1. luzonite Ga3AlAs4 (space group P-43m), Ni on Ga's site, an ordered alloy: HSE06 hybrid DFT nearest-neighbor Ni-As distance (charge state 0) 2.37 Å, off-center distance of the Ni dopant, charge state 0 0.02 Å, nearest-neighbor Ni-As distance (charge state -1) 2.38 Å, off-center distance of the Ni dopant, charge state -1 0.14 Å, nearest-neighbor Ni-As distance (charge state -2) 2.36 Å, off-center distance of the Ni dopant, charge state -2 0.01 Å
2. cubic Al3As4In (space group P-43m), substitutional nickel impurity at the indium site (Ni_In), ordered alloy: r2SCAN meta-GGA nearest-neighbor Ni-As distance (charge state 0) 2.38 Å, off-center distance of the Ni dopant, charge state 0 0.01 Å, nearest-neighbor Ni-As distance (charge state -1) 2.37 Å, off-center distance of the Ni dopant, charge state -1 0.13 Å, nearest-neighbor Ni-As distance (charge state -2) 2.35 Å, off-center distance of the Ni dopant, charge state -2 0.01 Å
3. cubic Al8As7Sb (space group F-43m), nickel interstitial (Ni_i), ordered alloy: r2SCAN meta-GGA nearest-neighbor Ni-As distance (charge state +1) 2.34 Å